First-principles data

Si (Fd-3m), perfect screw dislocation, Burgers vector 1/2⟨110⟩, line along ⟨110⟩, core structure: glide set, reconstructed with a double period, dipole array with cores 19 Å apart by r²SCAN (remark: not checked against measurements) -> dislocation core energy with the core cutoff radius set to b 0.418 eV/Å, dislocation energy per unit length, including core and elastic contributions 0.927 eV/Å, coefficient of ln(R/rc) in the elastic energy per unit length 0.483 eV/Å, dislocation excess volume per unit length 1.7 Å³/Å
C (Fd-3m), 90° Shockley partial, Burgers vector 1/6⟨112⟩, line along ⟨110⟩, glide plane (111), core structure: glide set, with the double-period reconstruction, dipole array with cores 12 Å apart by r²SCAN (remark: not checked against measurements) -> dislocation core energy with the core cutoff radius set to b 0.586 eV/Å, E_core + Eel + ESF per unit length of dislocation 1.998 eV/Å, coefficient of ln(R/rc) in the elastic energy per unit length 0.618 eV/Å, dislocation excess volume per unit length 1.1 Å³/Å